Crystal, Symmetry, Method, Remark, E_form [eV per atom]
Ta3NbO10, P4mm, PW91, doubtful: it includes the strain energy of another functional's geometry, -2.73